Simulation summary

Compound; Space group; Case; Functional; Remark; Result
Sr3SiO; Pnma; -2.4% biaxial strain parallel to (001); GGA-PBEsol; -; "E_strain 9.140 meV per atom; average in-plane stress (tensile positive) -2.493 GPa"
CdHgZn2Te4; Cm; (001) plane strained biaxially by +1%, remaining dimensions unchanged; Stillinger-Weber (force field); -; "E_strain 2.054 meV per atom; average in-plane stress (tensile positive) 1.041 GPa"
LiCN; Pnma; [001], [010] shear strain component = +2.4%; GGA-PBEsol; -; "E_strain 0.081 meV per atom; shearing stress (τ) 0.061 GPa"
RuPt2AgCu4; R-3m; +1.5% biaxial strain in the (11-20) plane, other dimensions held; GGA-PBEsol; doubtful; E_strain 7.313 meV per atom
C24H20Si; P-42_1c; -1% biaxial strain parallel to (110); HSE06+D3; -; "E_strain 0.168 meV per atom; average in-plane stress (tensile positive) -0.175 GPa"
InAl3As3P; Amm2; [100], [001] shear strain component = +3%; PET-OMAD-S (machine-learned potential); -; "E_strain 2.850 meV per atom; shearing stress (τ) 1.287 GPa"
CdAl4SbAs3Se; Pm; +2.25% biaxial strain in the (100) plane; PET-OMat-S (machine-learned potential); -; "E_strain 9.735 meV per atom; average in-plane stress (tensile positive) 2.618 GPa"
RhBiSe; P2_13; +2% biaxial strain parallel to (111); r²SCAN; -; "E_strain 9.493 meV per atom; average in-plane stress (tensile positive) 3.558 GPa"
TiCoRhSi; Cmmm; +2% biaxial strain parallel to (001); PET-OMat-S (machine-learned potential); -; "E_strain 12.00 meV per atom; average in-plane stress (tensile positive) 7.363 GPa"
half-Heusler YNiBi; -; +1% biaxial strain parallel to (001); PET-OMat-S+D3(BJ) (machine-learned potential); -; "E_strain 2.728 meV per atom; average in-plane stress (tensile positive) 1.933 GPa"
In5C3N; P63mc; +1.5% biaxial strain in the (10-10) plane, other dimensions held; GGA-PBEsol; -; "E_strain 5.071 meV per atom; average in-plane stress (tensile positive) 3.377 GPa"
AgCd2AlSe4; Cm; [100] axis strained uniaxially by +3%; PET-OMat-S (machine-learned potential); -; "E_strain 3.319 meV per atom; applied uniaxial stress (σ > 0 for tension) 1.305 GPa"
SnSiGeO6; P1; +0.8% biaxial strain in the (010) plane; PET-MAD-S 1.6 (machine-learned potential); -; "E_strain 0.349 meV per atom; average in-plane stress (tensile positive) 0.450 GPa"
Sc8Te3Se9; C2; +1.5% biaxial strain parallel to (010); GGA-PBEsol; -; "E_strain 3.020 meV per atom; average in-plane stress (tensile positive) 1.445 GPa"
Sr3Ga2Cu2O5Se2; I4/mmm; -0.5% uniaxial strain along [100]; BEEF-vdW; -; "E_strain 0.087 meV per atom; applied uniaxial stress (σ > 0 for tension) -0.349 GPa"
La2Pd4Pt2Al; C2/m; +3.6% [001] uniaxial strain, lateral dimensions fixed; CHGNet 0.3.0 (machine-learned potential); -; "E_strain 10.58 meV per atom; applied uniaxial stress (σ > 0 for tension) 4.677 GPa"
MgIn2S4; P6_3mc; [1-100] axis strained uniaxially by -0.5%; SevenNet-l3i5+D3(BJ) (machine-learned potential); -; "E_strain 0.082 meV per atom; applied uniaxial stress (σ > 0 for tension) -0.232 GPa"
Ga8P4As3Sb; P3m1; +2% [11-20] uniaxial strain, lateral dimensions fixed; optPBE-vdW; -; "E_strain 3.189 meV per atom; applied uniaxial stress (σ > 0 for tension) 2.282 GPa"
AuIn2; Fm-3m; +3.6% shear strain between [001] and [110]; PET-MAD-S 1.6 (machine-learned potential); -; "E_strain 1.590 meV per atom; shearing stress (τ) 0.605 GPa"
TiCo5; F-43m; +0.75% biaxial strain parallel to (001); MACE-MPA-0 (machine-learned potential); -; "E_strain 1.140 meV per atom; average in-plane stress (tensile positive) 2.009 GPa"
HgMg4S5; I-4; +4.5% uniaxial strain along [110], other dimensions held; CHGNet 0.3.0 (machine-learned potential); -; "E_strain 8.635 meV per atom; applied uniaxial stress (σ > 0 for tension) 2.539 GPa"
TiPt3Al5; Imm2; +3% [100] uniaxial strain, lateral dimensions fixed; PET-OMAD-S (machine-learned potential); -; "E_strain 8.669 meV per atom; applied uniaxial stress (σ > 0 for tension) 5.322 GPa"
OsO2F4; P6_1; (0001) plane strained biaxially by +1.5%, remaining dimensions unchanged; r2SCAN+D3(BJ); -; "E_strain 0.659 meV per atom; average in-plane stress (tensile positive) 0.493 GPa"
CoAu5; P4/mmm; (001) plane strained biaxially by +1.5%, remaining dimensions unchanged; EAM (force field); -; "E_strain 7.700 meV per atom; average in-plane stress (tensile positive) 4.937 GPa"
CuAuSn; I4/mmm; [100] axis strained uniaxially by +3.6%; SevenNet-l3i5 (machine-learned potential); -; "E_strain 4.285 meV per atom; applied uniaxial stress (σ > 0 for tension) 2.056 GPa"
Ca2AuCu4As3; P-4m2; +2.4% biaxial strain parallel to (001); PET-OMAD-S (machine-learned potential); -; "E_strain 5.091 meV per atom; average in-plane stress (tensile positive) 1.843 GPa"
TiPt2Al; P4/mmm; -2% biaxial strain parallel to (001); r²SCAN; doubtful; E_strain 7.177 meV per atom
K2UO4; I4/mmm; +1% biaxial strain parallel to (100); MACE-MPA-0 (machine-learned potential); -; "E_strain 1.449 meV per atom; average in-plane stress (tensile positive) 1.222 GPa"
ScSbS; P4/nmm; [001] axis strained uniaxially by +4.5%; PET-OMat-S (machine-learned potential); -; "E_strain 16.43 meV per atom; applied uniaxial stress (σ > 0 for tension) 5.280 GPa"
In4BNP4; R3m; -3.6% uniaxial strain along [0001], other dimensions held; GGA-PBEsol; -; "E_strain 16.28 meV per atom; applied uniaxial stress (σ > 0 for tension) -7.102 GPa"
cubic BaZrO3; Pm-3m; -2% biaxial strain parallel to (110); SevenNet-l3i5+D3(BJ) (machine-learned potential); -; "E_strain 11.83 meV per atom; average in-plane stress (tensile positive) -6.452 GPa"
Nb3B4; Immm; -1% biaxial strain parallel to (100); PET-OMat-S (machine-learned potential); -; "E_strain 4.052 meV per atom; average in-plane stress (tensile positive) -6.163 GPa"